{"formula": "TiSiCO6", "sg": "P2", "xc": "SevenNet-l3i5 (machine-learned potential)", "remark": "doubtful: the cell and its end members may not have kept one structure", "ΔE_mix vs. C222 TiSi₂O₆ and C222 TiC₂O₆ [meV/atom]": -7.784}